Simulation summary

RPBE//r2SCAN+rVV10 run on single-silanol-terminated (101) surface of α-cristobalite SiO2 with a hydroxyl density of 4.9 nm⁻², etch step (*O)3SiBr + HCl(g) → (*O)2SiBrCl + *OH (HCl breaking the Si-O back bond), A_cell = 1.63 nm² (remark: r2SCAN+rVV10 missed its lab check on barriers) finished: barrier height ΔE‡ above the adsorbed pre-reaction complex = 1.89 eV